Task: estimate the r²SCAN result for O hopping between interstitial positions in titanium disilicide (TiSi$_{2}$) (space group Fddd, no. 70) (lattice parameters ordered a < b < c) (remark: not checked against measurements; reaching this path from the most stable site may cost more).
Answer: classical (010) in-plane migration barrier (no ZPE) 0.54 eV and ZPE-corrected diffusion barrier in the (010) plane 0.52 eV